{"compound": "Na2ReBr6", "space_group": "R-3, no. 148", "method": "r²SCAN+rVV10", "magnetic moment per atom [μB per atom]": 0.00}
{"compound": "Na3Mn2Cl8", "space_group": "C2/m", "method": "r²SCAN+U+rVV10", "magnetic moment per atom [μB per atom]": 0.69}
{"compound": "Tb4GaS3", "space_group": "Pm-3m, no. 221", "method": "DFT-r2SCAN", "remark": "4f moments left out", "magnetic moment per atom [μB per atom]": 0.00}
{"compound": "BaGaBi2", "space_group": "I4/mmm, no. 139", "method": "r²SCAN+rVV10", "magnetic moment per atom [μB per atom]": 0.00}